{"compound": "CaTl3", "space_group": "Pm-3m", "method": "SG4", "DOS near EF (about ±0.4 eV) [states/eV per atom]": 0.538}
{"compound": "TaPt", "space_group": "P4/mmm", "system": "(101) surface, 4.6 Å film", "experiment": "bulk TaPt (phase not stated): band gap = 0 eV (a metal, no gap)", "method": "HSE", "calculated Eg [eV]": 0.00}
{"compound": "MoW2NbS8", "space_group": "P1", "system": "Ta_W (site 1 of 2), substituted fraction x = 1/6", "method": "r2SCAN+rVV10", "DOS near EF (about ±0.4 eV) [states/eV per atom]": 0.310}
{"compound": "PdNi3TiSc3", "space_group": "C2/c", "method": "GGA-PBEsol", "mean separation ⟨d⟩ between palladium and its 14 closest neighbors [angstrom]": 2.896, "mean separation ⟨d⟩ between nickel and its 14 closest neighbors [angstrom]": 2.892}
{"compound": "Rb4GeO4", "space_group": "P-1", "method": "MACE-MPA-0 (machine-learned potential)", "B0 [GPa]": 31}
{"compound": "Zr2Hf2C2SO", "space_group": "P2/m", "method": "r²SCAN", "mean separation ⟨d⟩ between zirconium and its 3 closest neighbors [angstrom]": 2.284, "mean separation ⟨d⟩ between hafnium and its 3 closest neighbors [angstrom]": 2.267}
{"compound": "hexagonal SnPt", "system": "Au_Sn, substituted fraction x = 1/16", "method": "WC", "remark": "doubtful: it includes the strain energy of another functional's geometry", "substitution energy [eV]": 1.28}
{"compound": "Sc3MnAl3Si2", "space_group": "P-62m", "system": "(10-10) surface, 22.8 Å film", "method": "DFT-LDA", "remark": "not the ground state; doubtful: it includes the strain energy of another functional's geometry", "E_surf [J/m2]": 1.88}
{"compound": "Y4Rh2Au", "system": "(10-11) film, about 12 Å thick (on the ordered crystal's own axes)", "method": "r²SCAN", "electron work function [eV]": 2.94}
{"compound": "NbS", "space_group": "P3m1", "system": "Cu_Nb, substituted fraction x = 1/18", "method": "r²SCAN", "DOS near EF (about ±0.4 eV) [states/eV per atom]": 0.544}
{"compound": "CoIrLaSi2", "space_group": "I-4m2", "method": "GGA-PBEsol", "DOS near EF (about ±0.4 eV) [states/eV per atom]": 0.570}
{"compound": "(001) Pt8Te surface", "space_group": "I4/mmm", "system": "t_film = 7.9 Å", "method": "HSE", "calculated Eg [eV]": 0.00}